First-principles data

compound; space group; system; theory; result
HfTaSe4; C2/m, monoclinic; 2D form, 4 monolayers; r2SCAN+SOC; density of states within about 0.2 eV of the Fermi energy 0.366 states/eV per atom
FeNiB; Fmmm, orthorhombic; (110) facet, 5.3-Å-thick slab; LDA; "density of states within about 0.2 eV of the Fermi energy 0.822 states/eV per atom; spin polarisation near the Fermi level -33.68 %; highest spin magnetic moment among all atomic sites 2.807 μ_B"
L12 ZrIr3; Pm-3m, cubic; (111) facet, 9.2-Å-thick slab; PBEsol; density of states within about 0.2 eV of the Fermi energy 1.138 states/eV per atom
B2 cobalt monoaluminide; -; (110) facet, 18.1-Å-thick slab; LDA; density of states within about 0.2 eV of the Fermi energy 0.507 states/eV per atom
RuNi2Si6; Immm; (001) surface, 17.5 Å film; PBE; density of states within about 0.2 eV of the Fermi energy 0.405 states/eV per atom
IrCu; P-6m2, hexagonal; -; PBE; "density of states within about 0.2 eV of the Fermi energy 1.191 states/eV per atom; mean magnitude of the group velocity on the Fermi surface 3.016 10⁵ m/s"
MnP-type PdSi; Pnma; (010) surface, 10.4 Å film; PBEsol; density of states within about 0.2 eV of the Fermi energy 0.339 states/eV per atom
CuSnO2; P4mm, tetragonal; 2D form, 2 monolayers; LDA; density of states within about 0.2 eV of the Fermi energy 0.285 states/eV per atom